Calculated properties

Task: estimate the RPA@PBEsol result for AlNi2Pt [I-4m2] (remark: doubtful: it includes the strain energy of another functional's geometry).
Answer: formation energy per atom -0.55 eV/atom

Q: What does r2SCAN meta-GGA give for Al7GaAs8 [P3m1]?
A: The formation energy per atom is -0.60 eV/atom.